First-principles data

r²SCAN+rVV10 and HSE06 gives ZnMnTeSe (space group R3m) a maximum e33 over all directions of 0.12 C/m2, a highest longitudinal piezoelectric charge constant d of 2.2 pC/N, a largest piezoelectric shear constant d of 2.9 pC/N, an absolute value of the hydrostatic piezoelectric modulus dh of 0.3 pC/N, a piezoelectric voltage constant g33 maximized over crystal orientation of 28.8 mV m/N and a highest thickness coupling coefficient k_t² of 0.2 %.
r²SCAN and HSE06 gives alpha-Eu2GeS4 a maximum e33 over all directions of 0.69 C/m2, a highest longitudinal piezoelectric charge constant d of 13.9 pC/N, a largest piezoelectric shear constant d of 13.1 pC/N, an absolute value of the hydrostatic piezoelectric modulus dh of 8.1 pC/N, a piezoelectric voltage constant g33 maximized over crystal orientation of 118 mV m/N and a highest thickness coupling coefficient k_t² of 7.1 %.
r²SCAN+U and HSE06 predicts that CaFe2Ti2(PO4)6 (space group R3) has a maximum e33 over all directions of 0.18 C/m2, a highest longitudinal piezoelectric charge constant d of 1.7 pC/N, a largest piezoelectric shear constant d of 8.4 pC/N, an absolute value of the hydrostatic piezoelectric modulus dh of 3.4 pC/N, a piezoelectric voltage constant g33 maximized over crystal orientation of 8.1 mV m/N and a highest thickness coupling coefficient k_t² of 0.2 %.
r²SCAN+rVV10 and r²SCAN gives NaInBr4 (space group P212121) a maximum e33 over all directions of 0.09 C/m2, an absolute value of the hydrostatic piezoelectric modulus dh of 0.0 pC/N, a piezoelectric voltage constant g33 maximized over crystal orientation of 115 mV m/N, a highest thickness coupling coefficient k_t² of 0.6 %, a highest transverse thin-film piezoelectric coefficient e31,f of 0.17 C/m2 and a max. energy harvesting FoM of 0.45 GPa.
r²SCAN+U and HSE06 gives Ca3Mo2O7 (space group Cc) a maximum e33 over all directions of 0.45 C/m2, a highest longitudinal piezoelectric charge constant d of 4.5 pC/N, a largest piezoelectric shear constant d of 5.9 pC/N, an absolute value of the hydrostatic piezoelectric modulus dh of 0.5 pC/N, a piezoelectric voltage constant g33 maximized over crystal orientation of 28.9 mV m/N and a highest thickness coupling coefficient k_t² of 0.6 %.
r²SCAN predicts that Cu2HgSiSe2S2 (space group C2) has a maximum e33 over all directions of 0.43 C/m2, a highest longitudinal piezoelectric charge constant d of 5.3 pC/N, a largest piezoelectric shear constant d of 13.5 pC/N, an absolute value of the hydrostatic piezoelectric modulus dh of 0.9 pC/N, a piezoelectric voltage constant g33 maximized over crystal orientation of 40.3 mV m/N and a highest thickness coupling coefficient k_t² of 1.1 %.
r²SCAN gives CaGeSeO6 (space group P312) a maximum e33 over all directions of 0.15 C/m2, a highest longitudinal piezoelectric charge constant d of 0.7 pC/N, a largest piezoelectric shear constant d of 1.5 pC/N, an absolute value of the hydrostatic piezoelectric modulus dh of 0.0 pC/N, a piezoelectric voltage constant g33 maximized over crystal orientation of 7.6 mV m/N and a highest thickness coupling coefficient k_t² of 0.1 %.
r²SCAN+rVV10 and r²SCAN gives Mg2Cd2Te3Se (space group C2) a maximum e33 over all directions of 0.17 C/m2, a highest longitudinal piezoelectric charge constant d of 4.4 pC/N, a largest piezoelectric shear constant d of 7.9 pC/N, an absolute value of the hydrostatic piezoelectric modulus dh of 0.4 pC/N, a piezoelectric voltage constant g33 maximized over crystal orientation of 57.0 mV m/N and a highest thickness coupling coefficient k_t² of 0.5 %.
r²SCAN and HSE06 predicts that Eu3GaO6 (space group Cmc21) has a maximum e33 over all directions of 0.05 C/m2, a highest longitudinal piezoelectric charge constant d of 1.0 pC/N, a largest piezoelectric shear constant d of 3.2 pC/N, an absolute value of the hydrostatic piezoelectric modulus dh of 1.2 pC/N, a piezoelectric voltage constant g33 maximized over crystal orientation of 8.8 mV m/N and a highest thickness coupling coefficient k_t² of 0.0 %.
r²SCAN+U and HSE06 gives LaFe3(BO3)4 (lanthanum iron borate) (space group R32) a maximum e33 over all directions of 1.15 C/m2, a highest longitudinal piezoelectric charge constant d of 13.6 pC/N, a largest piezoelectric shear constant d of 31.0 pC/N, an absolute value of the hydrostatic piezoelectric modulus dh of 0.0 pC/N, a piezoelectric voltage constant g33 maximized over crystal orientation of 81.9 mV m/N and a highest thickness coupling coefficient k_t² of 3.2 %.
r²SCAN predicts that MgTiRhGa (space group F-43m) has a maximum e33 over all directions of 0.74 C/m2, a highest longitudinal piezoelectric charge constant d of 3.7 pC/N, a largest piezoelectric shear constant d of 6.3 pC/N, an absolute value of the hydrostatic piezoelectric modulus dh of 0.0 pC/N, a piezoelectric voltage constant g33 maximized over crystal orientation of 10.7 mV m/N and a highest thickness coupling coefficient k_t² of 0.6 %.
r²SCAN+rVV10 and r²SCAN predicts that InSe3 (space group P1) has a maximum e33 over all directions of 0.39 C/m2, a highest longitudinal piezoelectric charge constant d of 14.3 pC/N, a largest piezoelectric shear constant d of 37.2 pC/N, an absolute value of the hydrostatic piezoelectric modulus dh of 6.0 pC/N, a piezoelectric voltage constant g33 maximized over crystal orientation of 146 mV m/N and a highest thickness coupling coefficient k_t² of 4.7 %.